First-principles data

Crystal  Symmetry  Functional  Remark  Formation enthalpy [eV atom⁻¹]
tungsten digermanide (WGe₂)  I4/mmm  r²SCAN  -  0.1
Rb₄Hg₂O  C2/m  BEEF-vdW  doubtful: it includes the strain energy of another functional's geometry  -0.5
Hf₆CN  P3̄1c  GGA-PBEsol  -  -0.7
CuSn2  Fm-3m  r2SCAN+SOC  -  0.1